[r²SCAN+rVV10//rev-vdW-DF2] the reaction NH3* + O* → NH2* + OH* on Si-terminated CoSi2(111) (remark: the same calculation in rev-vdW-DF2 missed its lab check; a lower minimum lies just before the saddle; the top lies below the separated reactants or products): activation barrier from the separately adsorbed reactants = -0.36 eV
[RPBE//rev-vdW-DF2] CH2NC(CH3)NC* + O* -> CHNC(CH3)NC* + OH* on Ru (10-15): activation barrier from the separately adsorbed reactants = 1.78 eV
[r²SCAN+rVV10//rev-vdW-DF2] CH3CH* + O* -> CH2CH* + OH* on Pt (111) (remark: the same calculation in rev-vdW-DF2 missed its lab check): activation barrier from the separately adsorbed reactants = 1.16 eV
[optB88-vdW//rev-vdW-DF2] the reaction MoOCl3* + BH2* → MoOCl2* + BH2Cl* on Mo(110) (remark: the same calculation in rev-vdW-DF2 missed its lab check; only an estimate, as no saddle converged): activation barrier from the separately adsorbed reactants = 1.08 eV
[r²SCAN+rVV10//rev-vdW-DF2] elementary step Al(CH3)3* + RhF6* → Al(CH3)3F* + RhF5* on Al/Rh-terminated RhAl(110) (remark: the same calculation in rev-vdW-DF2 missed its lab check; a lower minimum lies just before the saddle; further bonds break past the saddle; the top lies below the separated reactants or products): activation barrier from the separately adsorbed reactants = -1.44 eV
[rev-vdW-DF2] reaction Rh(cod)(Cp)* + H* → Rh(cod)* + CpH* on Rh(111), cod: 1,5-cyclooctadiene (remark: this method missed its lab check; the path may rise further; only an estimate, as no saddle converged): activation barrier from the separately adsorbed reactants = 0.98 eV
[rev-vdW-DF2] I* + H2* → H* + HI* on Cu(111) (remark: this method missed its lab check; probably too high; only an estimate, as no saddle converged): activation barrier from the separately adsorbed reactants = 1.24 eV
[r²SCAN+rVV10//rev-vdW-DF2] the reaction TaBr5* + H* → TaBr4* + HBr* on Al-terminated Al3Ta(110) (remark: the same calculation in rev-vdW-DF2 missed its lab check; close to its periodic image, so may depend on the cell's size; probably too high; only an estimate, as no saddle converged): activation barrier from the separately adsorbed reactants = 0.52 eV
[RPBE//rev-vdW-DF2] *Al(N(CH3)2)2 + *TiF4 → *Al(N(CH3)2)2F + *TiF3 step over the Al-terminated γ-TiAl (110) facet: activation barrier from the separately adsorbed reactants = 0.59 eV
[RPBE//rev-vdW-DF2] the reaction Hf(Cp)* + H* → Hf* + CpH* on Si-terminated HfSi(210) (axes b < c < a) (remark: only an estimate, as no saddle converged): activation barrier from the separately adsorbed reactants = 3.03 eV
[r²SCAN+rVV10//rev-vdW-DF2] the reaction CHC* + O* → C2* + OH* on Co(0001) (remark: the same calculation in rev-vdW-DF2 missed its lab check): activation barrier from the separately adsorbed reactants = 1.24 eV
[RPBE//rev-vdW-DF2] reaction Ir(C2H4)2(Cp)* + H* → Ir(C2H4)2* + CpH* on Ir(111) (remark: the path may rise further; only an estimate, as no saddle converged): activation barrier from the separately adsorbed reactants = 1.54 eV